First-principles data

* As3Cs3In2Pd (No. 189): r2SCAN+rVV10 crystal density 5.28 g/cc, E_coh 2.87 eV per atom, density of states at the Fermi level 0.044 per eV per atom
* CsSb2Sn3V3 (No. 156): PBEsol crystal density 6.11 g/cc, density of states at the Fermi level 0.31 per eV per atom
* Ga2RhRuY2 (No. 31): PBE crystal density 7.48 g/cc, E_compound − E_competing phases -27 meV/atom, E_coh 5.07 eV per atom, density of states at the Fermi level 0.77 per eV per atom
* Ba3O9Tm4 (No. 146): HSE06 crystal density 7.87 g/cc, E_compound − E_competing phases -8 meV/atom
* Y5Co2Zn4 (P2/m): r2SCAN crystal density 5.89 g/cc, E_compound − E_competing phases 61 meV/atom, E_coh 3.51 eV per atom, density of states at the Fermi level 0.57 per eV per atom
* CoO (No. 131): r2SCAN+U crystal density 5.33 g/cc, E_compound − E_competing phases 206 meV/atom; vs measured: CoO (NaCl structure, Fm-3m): density 6.438 g/cm³
* Gd2IrRh (No. 225): r2SCAN crystal density 12.35 g/cc, E_compound − E_competing phases -16 meV/atom, E_coh 5.95 eV per atom, density of states at the Fermi level 0.27 per eV per atom
* CaNi4P2 (No. 136): r2SCAN+rVV10 crystal density 6.34 g/cc, E_compound − E_competing phases 14 meV/atom, E_coh 4.86 eV per atom, density of states at the Fermi level 0.61 per eV per atom